r²SCAN, with a core hole run on cubic Cs2HgAsBr6 [Fm-3m], element: Hg finished: mean Hg 4f7/2 BE (with core hole) = 98.95 eV, maximum Hg 4f7/2 BE difference between sites = 0.00 eV